Computed values

[DFT (r2SCAN)] Sc₂Ni₂Ge in C2/c: bulk modulus K = 123 GPa